Simulation summary

- Cl at the Σ5 (310)[001] symmetric tilt grain boundary in bcc Mo, one solute atom per 0.78 nm²: r2SCAN meta-GGA (remark: this method missed its lab check) lowest segregation energy, referenced to a substitutional site in bulk Mo (negative values favour segregation) -1.80 eV